Ni2PtFeMn2 in P4mm, (110) slab, slab thickness = 3.8 Å | PBEsol | total magnetic moment per atom: 2.08 μB per atom
In2Ga6As5Sb3 in P3m1, S substituting for As (site 3 of 5), 1 in 15 | PET-OMat-S (machine-learned potential) | ΔE_sub: -0.08 eV
In3Yb, thin (111)-oriented layer, roughly 8 Å in thickness, outermost In sites occupied by Pb | LDA+SOC (remark: doubtful) | DOS near E_F (about ±0.2 eV): 2.383 states/eV per atom
LaPdGeP in P4/nmm | r2SCAN | unit-cell parameter a: 4.222 angstrom | c: 9.648 angstrom
hexagonal-diamond germanium, substitutional Cu dopant, on 1 of 48 sublattice sites | r2SCAN+rVV10+SOC (remark: doubtful: it includes the strain energy of another functional's geometry) | ΔE_sub: 1.51 eV
Zn4LaMg8 in I4/mmm, neutral missing Mg atom (12-fold site), cell size N_atoms = 52 | LDA | DOS near E_F (about ±0.4 eV): 0.385 states/eV per atom
Ga3InAs3Sb in Pm, C replacing As (next to 3 Ga and 1 In), on 1 of 12 sublattice sites | vdW-DF2 | calculated highest occupied to lowest unoccupied eigenvalue gap: 0.000 eV
PbHgO3 in R-3, neutral missing Pb atom, cell size N_atoms = 40 | r2SCAN | average displacement of first-nearest-neighbor atoms away from the defect site: 0.142 angstrom | maximum host-atom displacement: 0.537 angstrom